SevenNet-0 (machine-learned potential) gives Al1 N2 W1 in #156 a V/N of 11.6 Å^3/atom.

DFT-PBE predicts that O6 Sn1 Sr2 Ti1 in #87 has a V/N of 12.9 Å^3/atom.

TPSS predicts that the Al3 As1 P2 (11-20) surface in #156 (9.8 Å film) has an E_vac − E_VBM of 5.62 eV.

DFT-PBEsol predicts that the neutral O_i defect in In1 P1 Pt5 in #123 (28-atom cell) has an average DOS within approximately ±0.4 eV of the Fermi level of 0.324 states/eV per atom.

DFT-PBE gives gallium telluride in #140 a crystallographic density Dx of 5.723 g cm⁻³, an average nearest-neighbor distance of 2.853 Å, a unit-cell edge length a of 8.241 Å, a cell parameter along the c axis of 6.745 Å and an average distance from Ga to its 4 nearest neighbors of 3.050 Å. Experiment gives GaTe (monoclinic, C2/m) a density of 5.44 g/cm³.

DFT-PBE predicts that Co1 Cu1 Si2 in #26 has a formation energy from the elements of -0.23 eV/atom.

SevenNet-0 (machine-learned potential) predicts that the Cd1 Mg2 S4 Zn1 (11-20) surface in #166 (5.5 Å film) has a γ_surf of 0.79 J m⁻².

DFT-PBEsol gives the CuPt-ordered GaAlAs2 (11-20) surface (8.0 Å film) an E_vac − E_VBM of 5.21 eV.